Simulation summary

[r2SCAN meta-GGA] TiVB2 (C2/m), 2 + 2 superlattice: mean distance from V to its 7 nearest neighbours = 2.306 Å, mean distance from Ti to its 7 nearest neighbours = 2.330 Å